Calculated properties

formula	symmetry	system	theory	smallest same-k energy difference, up to 5 eV, between the lowest conduction band and the next near the conduction band minimum in HSE06 without spin-orbit interaction [eV]	HSE06 m_h* in the lightest direction without SOC [m₀]	HSE06 hole effective mass along the heaviest direction without SOC [m₀]	assured valence-band density of states effective mass at the HSE06 level without spin–orbit interaction [m₀]	hole Fermi surface complexity factor (HSE06, no SOC)	assured hole Fermi surface complexity factor (HSE06, without SOC)
magnesium beryllium indium telluride Mg7Be15In2Te24	P1, no. 1	carriers: both	HSE06 hybrid DFT	0.19	0.48	1.79	0.74	1.0	1.0